NbV₃O₈ in P2/m, #10
functional: GGA-PBEsol
density of states within about 0.4 eV of the Fermi level: 0.493 states/eV per atom
spin polarisation near the Fermi level: 85.24 %
largest spin moment on one atom: 1.367 μB

Cd3ZnS3Se in R3m, +0.8% biaxial strain in the (10-10) plane
functional: GGA-PBEsol
energy relative to the unstrained cell: 0.856 meV/atom
mean in-plane stress, positive in tension: 0.710 GPa

hafnium germanate (HfGeO₄) in P4̄m2, #115, under 3 GPa pressure
functional: r²SCAN
remark: doubtful
hole mass (harmonic mean over directions): 1.600 m_e

SnSi₃C₄ in P4̄3m, #215
functional: PET-OMat-S (machine-learned potential)
Vickers hardness (empirical estimate): 22.53 GPa
longitudinal speed of sound in a polycrystal: 9.257 km/s
transverse speed of sound in a polycrystal: 5.812 km/s
elastic Debye temperature: 837.0 K

Cs₂HF in R3̄m, #166, uniaxially strained by +2.4% along [0001]
functional: GGA-PBE
remark: without LO-TO splitting
top optical phonon: 587 cm-1

zinc indium selenide (ZnIn₂Se₄) in I4̄, #82, biaxial ε∥ = +0.75%, (001) plane
functional: r²SCAN
static permittivity: 10.1

Hf₂TiSnS₈, freestanding sheet, uniaxial strain of +1.5% in the sheet plane, transverse to the shortest primitive vector, no Poisson relaxation
functional: GGA-PBEsol
remark: doubtful: the differences between the cells may be largely numerical noise or rounding
hole mass (harmonic mean over directions): 0.319 m_e

PbWS2Se2 in P2/m
functional: LDA
remark: doubtful
density of states within about 0.2 eV of the Fermi level: 0.358 states/eV per atom

Hf₃N₂O₃ in Cmcm, #63, uniaxially strained by -1.5% along [100]
functional: PET-MAD-S 1.6 (machine-learned potential)
volume: 13.9 Å³/atom

SnSi3CGe3 in Cm
functional: MACE-MPA-0 (machine-learned potential)
energy of formation: 0.20 eV/atom

Hf₃S₄Se₂, freestanding sheet
functional: GLLB-SC
computed smallest direct gap: 2.055 eV

LiBO2 in P21/c
functional: GGA-PBE
mean electron mass: 0.63 m_e